DFT results

The (11-20) surface of KTlO2 in R-3m (3.4 Å film) was studied in HSE06, where its ionization energy equals 5.27 eV.
a SrGeN2(001) slab in No. 14 (7.9-Å-thick slab) was studied in LDA, where its ionization energy equals 3.55 eV.
a Pb2CdS3(100) slab in No. 44 (8.4-Å-thick slab) was studied in HSE06, where its ionization energy equals 5.19 eV.
Within BLYP, a MgCd5Te6(010) slab in No. 8 (13.7-Å-thick slab) is found to have an ionization energy of 5.12 eV.
Within SCAN, a freestanding sheet of CaHI is found to have an ionization energy of 6.81 eV.
an ordered AlP0.6Sb0.4(100) slab in No. 44 (8.1-Å-thick slab) was studied in PBEsol, where its ionization energy equals 5.38 eV.
A (101) surface slab of LaOBr (t ≈ 14 Å, outermost La atoms replaced with Sb) was studied in PBEsol, where its ionization energy equals 5.80 eV.
Within PBEsol, a (110) surface slab of Bi3SbS6 (~8 Å thick, indexed on the ordered crystal's axes, outermost S replaced by O) is found to have an ionization energy of 4.95 eV.
Within r²SCAN+rVV10, a La2Ni2O5(101) slab in No. 84 (8.3-Å-thick slab) is found to have an ionization energy of 4.24 eV.
Within WC, a Ba4PbAt4(110) slab in No. 12 (9.6-Å-thick slab) is found to have an ionization energy of 3.12 eV.
Sb substituting for Pb in a sheet of PbFAt (1 in 8) was studied in r2SCAN (remark: doubtful), where its ionization energy equals 5.14 eV.
Within PBEsol, a Zn2SiO4(101) slab in No. 121 (8.1-Å-thick slab) is found to have an ionization energy of 7.18 eV.